Q: What does r²SCAN+U give for the (011) surface of AgMnPO4 (P-1) (ending in 4 O over Mn)?
A: The offset of the empty surface band minimum below the bulk CBM is 0.29 eV and the average surface stress (fxx + fyy)/2 (positive in tension) is 1.8 N/m.

Q: What does r2SCAN give for dilute-limit Sn incorporation in L12 AlCu3 (remark: it replaces Al; with a chemical potential of -0.61 eV for the replaced atom)?
A: The solution energy referenced to the solute's elemental chemical potential is 0.61 eV.

Task: estimate the r2SCAN result for the (110) surface of antiperovskite CFe3Sn (outermost layer half a layer of Fe, subsurface FeSnC).
Answer: outward relaxation of surface Fe atoms relative to the slab center -0.35 Å

Q: What does PBE0 give for a hydrogen interstitial complexed with a vacant gallium site in beta-Ga2O3 (remark: v_Ga–H_i can rearrange into a lower defect; the host may rearrange around v_Ga(-2); v_Ga can rearrange into a lower defect)?
A: The pairing energy ((Va_Ga–H_i)[1-] formed from Va_Ga[2-] + H_i[1+], isolated defects minus complex) is 2.32 eV.

Task: estimate the r²SCAN with HSE06 band edges result for silicon-site phosphorus in monoclinic Cu2S3SiTeZn (#8) (in the growth that favours it most).
Answer: defect formation energy of the +1 charge state for EF at the valence band edge 1.63 eV, defect formation energy of the 0 charge state for EF at the valence band edge 2.51 eV and defect formation energy of the -1 charge state for EF at the valence band edge 3.60 eV

Q: What does r²SCAN with HSE06 band edges give for Y on Zr's site in CaY2ZrO6 (R3) (remark: further charges may be stable)?
A: The (0/1-) level relative to the valence band maximum is 1.20 eV and the (0/1-) level's depth below the conduction band minimum is 5.03 eV.

Task: estimate the r2SCAN result for the (110) surface of gamma′-GaNi3 (outermost layer half a layer of Ni, subsurface NiGa).
Answer: average surface stress (fxx + fyy)/2 (positive in tension) 1.9 N/m

Task: estimate the r²SCAN+rVV10 result for triclinic AuPSe3Sn (#2).
Answer: monolayer ionization energy 5.16 eV, electron affinity (EA) of a single layer 3.97 eV, geometric thickness of one layer (without vdW radii) 5.28 Å, bulk interlayer spacing 7.75 Å and distance of closest approach between atoms of different layers 2.77 Å